cubic CaPuF6 (Fm-3m) was studied in r²SCAN, where its mean atomic volume equals 21.3 A^3/atom. Within r²SCAN, monoclinic Y6Au2C (P21/c) is found to have a mean atomic volume of 25.5 A^3/atom. Within r²SCAN, PtZn5 (P-62m) is found to have a mean atomic volume of 14.0 A^3/atom. orthorhombic C17H11AuClN5Pt (Cmc21) was studied in r²SCAN+rVV10, where its mean atomic volume equals 11.5 A^3/atom. Within r²SCAN+rVV10, orthorhombic K2CuCrS4 (Fddd) is found to have a mean atomic volume of 23.6 A^3/atom. Pd4AuS (C2/c) was studied in r²SCAN, where its mean atomic volume equals 16.0 A^3/atom. monoclinic Sr2LuPaO6 (P21/c) was studied in r²SCAN, where its mean atomic volume equals 15.2 A^3/atom. monoclinic ordered K0.2Na0.8H (C2/m) was studied in r²SCAN, where its mean atomic volume equals 15.6 A^3/atom.